First-principles data

1. amorphous SiO2 with 4.1 Si-CH3 per nm², C atom (in C6H10; bonded to 3 H and C; one of 2 alike) of reacted 3-hexyne (turned into C7H13 (with CH3 from the slab, on Si)), coverage 0.69 per nm²: PBEsol ΔSCF on r2SCAN+rVV10 geometries (remark: not checked against measurements; one small patch, and a learned potential made the glass; other products may be lower) core-level C 1s binding-energy shift (relative to C bonded to 3 H and C in gaseous hexyne) -1.30 eV